- NiCo₄RhIr₂ in P4/mmm, neutral Co antisite on the Ni site, 32-atom cell: PBEsol density of states within about 0.4 eV of the Fermi level 1.545 states/eV per atom, spin polarisation near the Fermi level -5.62 %, net spin moment of the cell 19.39 μB, largest spin moment on one atom 1.199 μB
- W₃Nb in P4₂/mmc: r2SCAN density of states within about 0.4 eV of the Fermi level 0.620 states/eV per atom